Computed values

[HSE06] rhombohedral KSmTe2 (space group R-3m): maximum local spin moment = 5.149 μ_B
[AM05] trigonal SrMoF6 (space group P312), +0.8% equibiaxial strain in (11-20): maximum local spin moment = 1.634 μ_B, E_strain = 0.159 meV atom⁻¹, average in-plane stress (σ_xx + σ_yy)/2 (tensile > 0) = 0.260 GPa
[mBEEF] monoclinic OsHBr6 (space group C2/m), at p = 2 GPa: maximum local spin moment = 1.721 μ_B
[LDA] rhombohedral MnSe (space group R-3m): maximum local spin moment = 3.996 μ_B
[r²SCAN+SOC] orthorhombic SmYO2Br2 (space group Imma): maximum local spin moment = 4.816 μ_B, maximum absolute m_orb over all atomic sites = 0.404 μ_B
[HSE06] rhombohedral Rb2FeRuO6 (space group R3m): maximum local spin moment = 1.834 μ_B
[HISS] trigonal Sr2CoZnO2Se2 (space group P3m1) (remark: not the ground state): maximum local spin moment = 2.501 μ_B
[HSE06] tetragonal MnZnS2 (space group P-4m2): maximum local spin moment = 4.345 μ_B